First-principles data

With PBEsol ΔSCF on r²SCAN+rVV10 geometries, we obtain for a surface Ni atom (bonded to H and 5 Si, and to Si of the adsorbate; 0.2 Å above the adsorbate-free surface's top heavy atom) beside intact adsorbed SiH3 on clean NiSi(010) surface (indexed in Pnma with b as the shortest axis) (coverage 0.89 per nm²) (remark: its lab check passed, but had no case like this; the thin slab distorts; the surface is metastable, as it has a lower form; its calibration, in a metal, may not carry over; at best metastable, as a reacted form is lower) a core-level Ni 2p3/2 binding energy (from the Fermi level, calibrated to one measured line) of 853.15 eV. Calculations on a surface Ni atom (bonded to 6 Al and 4 Ni, and to C of the adsorbate; level with the adsorbate-free surface's top heavy atom) beside intact adsorbed CO on bare NiAl(110) (coverage 1.08 per nm²) with r²SCAN ΔSCF on r²SCAN+rVV10 geometries (remark: its lab check passed, but had no case like this) yield a core-level Ni 2p3/2 binding energy (from the Fermi level, calibrated to one measured line) of 853.71 eV, a core-level Ni 2p3/2 binding-energy shift (relative to the substrate's own line) of 0.84 eV, an initial-state part of the Ni 2p3/2 shift (relative to the substrate's own line) of 0.93 eV and a final-state (screening) part of the Ni 2p3/2 shift (relative to the substrate's own line) of -0.09 eV.